## Sr₂Cu₂CoO₂S₂ (space group I4/mmm)
HSE06 results
theoretical E_g (direct): 2.60 eV
theoretical density: 5.36 g/cm^3
ΔE vs. competing phases: 29 meV/atom

## hematite (ferric oxide)
r2SCAN+U results
theoretical E_g (direct): 2.46 eV
lab value: smallest direct gap 2.58 eV (corundum, photoelectrochemical spectral response)